According to PBEsol, intermetallic Co<sub>2</sub>Ag(10-11) surface in P-3m1 (8.9 Å film) has a surface energy σ of 1.53 J/m^2. At the PBEsol level, a neutral Li vacancy defect in potassium lithium bismuth oxide KLi<sub>6</sub>BiO<sub>6</sub> in R-3m (28-atom cell, from the pure elements) shows an energy of formation of 4.41 eV.